Calculated properties

| Compound | Space group | Method | Ratio of absorption cross-section to particle volume for a small sphere suspended in water at wavelengths of 400 to 700 nm [μm²/μm³] | Ratio of absorption cross-section to particle volume for a small sphere suspended in water at wavelengths of 700 to 1350 nm [μm²/μm³] |
|---|---|---|---|---|
| Sr2Rh4CuSn3 | P-4m2 | DFT (r2SCAN) | 21 | 6.2 |
| AgZn₃ | P-6m2 | DFT (r2SCAN) | 8.7 | 2.7 |
| Mg4Cu2Ga5 | P2/m | DFT (r2SCAN) | 8.9 | 1.7 |
| BaTiCuAs₂ | I-4m2 | DFT (r2SCAN) | 10 | 4.7 |
| Ta₂NiGe | P2₁/m | DFT (r2SCAN) | 13 | 5.5 |
| Pd₅AlSb | P4/mmm | DFT (r2SCAN) | 20 | 4.1 |
| HfNi₇ | Fm-3m | DFT (r2SCAN) | 14 | 3.8 |
| La₂Ni₂Cu₃ | C2/m | DFT (r2SCAN) | 17 | 5.2 |
| Sr₂PdPt | P4/mmm | DFT (r2SCAN) | 26 | 4.5 |
| MoMnRh₂ | I4/mmm | DFT (r2SCAN) | 7.0 | 3.2 |
| Pb₃SnSe₄ | P4/mmm | r²SCAN+rVV10 | 5.5 | 1.4 |
| Sc₂TeS | R3m | DFT (r2SCAN) | 20 | 7.9 |
| HgInCl | I4/mmm | r²SCAN+rVV10 | 8.2 | 0.99 |
| AuSnNb₂S₄ | P-3m1 | DFT (r2SCAN) | 12 | 5.9 |
| Sc₃HfZr₄ | Pmm2 | DFT (r2SCAN) | 14 | 5.6 |
| La₃ZnGa₃Ge₂ | P-62m | DFT (r2SCAN) | 11 | 3.7 |
| SrAu₂Al₂ | I4/mmm | DFT (r2SCAN) | 21 | 5.2 |
| Sc3Pd4Al4 | Immm | DFT (r2SCAN) | 21 | 5.1 |
| AuInGa | F-43m | DFT (r2SCAN) | 8.1 | 4.3 |
| ZrPdIn | P6₃/mmc | DFT (r2SCAN) | 15 | 4.3 |
| Ca₂Ni₃CuGa₄ | P-4m2 | DFT (r2SCAN) | 25 | 4.6 |
| SrCaAgTe3 | Cmcm | r²SCAN+rVV10 | 1.9 | 17 |
| Co₃RhTe₈ | C2/m | r²SCAN+rVV10 | 17 | 6.3 |
| Ca₅Y₃S₈ | R-3m | DFT (r2SCAN) | 6.9 | 39 |